DFT results

RuCp2 adsorbed on Pt(111), with a quarter layer of O in fcc hollows (2×2) (intact molecule, surface coverage 0.94 nm^-2) was studied in r²SCAN+rVV10 (remark: the program warned about an electronic state; partly dissociated, with a bond stretched by over 18%; a bond of the surface opens), where its minimum Ru-Pt distance between adsorbate Ru and surface Pt equals 2.78 Å, its minimum Ru-O distance between adsorbate Ru and surface O equals 2.10 Å, its minimum C-Pt distance between adsorbate C and surface Pt equals 2.07 Å, its minimum C-O distance between adsorbate C and surface O equals 1.45 Å, its largest change in Ru–C bond distance upon adsorption equals 1.380 Å and its maximum adsorption-induced C–C bond length change equals 0.102 Å.